According to r²SCAN, IrCo2Al3 (Cmmm, No. 65) has an electron-phonon coupling constant λ of 0.075 and an average distance an electron travels between collisions at 300 K of 69.84 nm. At the r²SCAN level, NiAs-type TiAs (P63/mmc, No. 194) (+3% [11-20]/[1-100] shear strain) shows an electron-phonon coupling constant λ of 0.340 and an average distance an electron travels between collisions at 300 K of 4.034 nm. According to r²SCAN, CsCl-type ZrZn (remark: doubtful) has an electron-phonon coupling constant λ of 0.081 and an average distance an electron travels between collisions at 300 K of 20.64 nm. At the r²SCAN level, RhCu (Amm2, No. 38) shows an electron-phonon coupling constant λ of 0.313 and an average distance an electron travels between collisions at 300 K of 3.691 nm.